Calculated properties

Task: estimate the DFT-PBE result for V3WO8 (space group No. 1).
Answer: density 6.526 g/cm³, mean distance to the nearest neighbour 1.960 Å, lattice constant a 4.875 Å, lattice constant b 4.900 Å, lattice constant c 5.055 Å and mean distance from the V site to its 7 nearest neighbours 2.042 Å

Task: estimate the DFT-PBE result for GaAl2Cl9 (space group P-3m1).
Answer: density 2.319 g/cm³, mean distance to the nearest neighbour 2.351 Å, lattice constant a 6.685 Å, lattice constant c 8.190 Å and mean distance from the Cl site to its 2 nearest neighbours 2.364 Å

Q: What does DFT-PBE give for Sc5Y2N7 (space group No. 166)?
A: The density is 4.777 g/cm³, the mean distance to the nearest neighbour is 2.304 Å, the lattice constant a is 3.277 Å, the lattice constant c is 56.15 Å and the mean distance from the Y site to its 6 nearest neighbours is 2.384 Å.

Task: estimate the PBE+D3(BJ) result for NbSSe (space group No. 160).
Answer: density 5.747 g/cm³, mean distance to the nearest neighbour 2.504 Å, lattice constant a 3.358 Å, lattice constant c 18.10 Å and mean distance from the Nb site to its 6 nearest neighbours 2.529 Å

Q: What does PBE+D3(BJ) give for InSbSe2Te (space group No. 160)?
A: The density is 6.310 g/cm³, the mean distance to the nearest neighbour is 2.854 Å, the lattice constant a is 4.121 Å, the lattice constant c is 28.02 Å and the mean distance from the In site to its 6 nearest neighbours is 2.898 Å.

Task: estimate the DFT-PBE result for Nb8Al2C3N3 (space group No. 164).
Answer: density 7.103 g/cm³, mean distance to the nearest neighbour 2.265 Å, lattice constant a 3.113 Å, lattice constant c 24.38 Å and mean distance from the Nb site to its first shell of neighbours 2.206 Å

Q: What does DFT-PBEsol give for MnCoSi (space group No. 216)?
A: The density is 6.161 g/cm³, the mean distance to the nearest neighbour is 2.316 Å, the lattice constant a is 5.349 Å and the mean distance from the Si site to its 8 nearest neighbours is 2.316 Å.

Task: estimate the DFT-PBEsol result for Hf2CrN3 (space group No. 12) (atomic ordering with Immm symmetry).
Answer: density 11.84 g/cm³ and mean distance to the nearest neighbour 2.152 Å

Q: What does DFT (LDA) give for ordered Ta0.5Nb0.5C (space group No. 187)?
A: The density is 9.704 g/cm³, the mean distance to the nearest neighbour is 2.120 Å, the lattice constant a is 3.672 Å, the lattice constant c is 4.365 Å and the mean distance from the C site to its 4 nearest neighbours is 2.136 Å.

Task: estimate the DFT-PBEsol result for MgSnO2 (space group No. 156).
Answer: density 4.975 g/cm³, mean distance to the nearest neighbour 2.089 Å, lattice constant a 3.268 Å, lattice constant c 18.94 Å and mean distance from the Sn site to its 4 nearest neighbours 2.310 Å

Task: estimate the DFT-PBE result for ScGa2AlN4 (space group P4mm).
Answer: density 5.555 g/cm³, mean distance to the nearest neighbour 2.061 Å, lattice constant a 3.067 Å, lattice constant c 8.499 Å and mean distance from the Ga site to its 6 nearest neighbours 2.151 Å

Q: What does DFT-PBE give for YMn2Ge2C (space group No. 123) (antiferromagnetic order between adjacent (001) planes)?
A: The density is 7.046 g/cm³ and the mean distance to the nearest neighbour is 2.255 Å.